When zinc-site magnesium in stannite-type Cu2ZnGeTe4 (1 in 4) is calculated with DFT (r2SCAN), the lattice constant a is 6.065 Å, the unit-cell parameter c is 11.96 Å, the average distance from the dopant site to its 4 nearest neighbors is 2.777 Å and the ΔV_atom/V_atom is 1.076 %.
When a neutral C vacancy in Hf2CN (space group R3m) (28-atom cell, from the pure elements) is calculated with vdW-DF3-opt1 (remark: doubtful: it includes the strain energy of another functional's geometry), the E_form is 2.22 eV.
When SrYAu2Al2 (space group Pmn2_1, orthorhombic) is calculated with MACE-MPA-0 (machine-learned potential), the shear modulus (VRH average) is 26.05 GPa, the Hill Young's modulus E_H is 68.58 GPa, the highest phonon frequency at q = 0 for the cell used in the calculation is 242.8 1/cm, the energy relative to the composition-weighted average of SrAuAl and YAuAl in their Pnma forms is 37.24 meV/atom, the VRH Poisson's ratio is 0.316 and the longitudinal sound speed in the polycrystalline material is 3.551 km s⁻¹.
When Y6Sc4Al2PN11 (space group P1, triclinic) is calculated with hybrid DFT (HSE06), the calculated largest energy gap near the Fermi level is 1.224 eV and the calculated HOMO-LUMO gap is 1.224 eV.
We ran SCAN on indium-site thallium (site 2 of 3) in In3Ga2Al3P8 (space group Cm, monoclinic) (1 in 6) (remark: doubtful: it includes the strain energy of another functional's geometry) and found that its substitution energy E_sub is 1.09 eV.
When silicon-site copper in LaPd2Al4Si (space group P4/nmm, tetragonal) (1 in 4) is calculated with DFT (PBEsol) (remark: doubtful), the substitution energy E_sub is 1.26 eV.
When ScPdSn (space group P-62c, hexagonal) is calculated with AM05 (remark: doubtful), the DOS within ~0.4 eV of E_F is 0.435 states/eV per atom.
We ran rev-vdW-DF2 on CaCdI4 (space group C2/m, monoclinic) and found that its calculated largest energy gap near the Fermi level is 2.178 eV and its calculated HOMO-LUMO gap is 2.178 eV.